DFT results

| crystal | case | method | remark | result |
|---|---|---|---|---|
| aluminium fluoride | Al knock-on, α-AlF₃ structure, struck atom bonded to 6 F, 176-atom cell, T = 0 K, recoil along [0.3 0.7 -1 0.59] (four-index hexagonal axes), 9° off the nearest bond vector, passing 0.3 Å from the F atom 1.8 Å ahead, one 67.5 eV recoil run | r2SCAN molecular dynamics | - | distance of the struck atom from its site (at 3.59 fs) 0.76 Å; distance of the struck atom from its site (at 5.23 fs) 1.01 Å; distance of the struck atom from its site (at 7.05 fs) 1.15 Å; distance of the struck atom from its site (at 10.76 fs) 1.34 Å; distance of the struck atom from its site (at 15.86 fs) 1.57 Å; distance of the struck atom from its site (at 24.25 fs) 1.93 Å |
| clean GaAs(110) slab | surface Ga atom (bonded to 3 As, and to P of the adsorbate; 0.5 Å below the adsorbate-free surface's top heavy atom) beside intact adsorbed PH3, surface coverage 0.74 nm⁻² | HSE06 ΔSCF on r2SCAN+rVV10 geometries | its lab check passed, but had no case like this; its calibration, in a metal, may not carry over | core-level Ga 2p3/2 binding energy (from the vacuum level of the adsorbate-free surface, calibrated to one measured line) 1121.95 eV |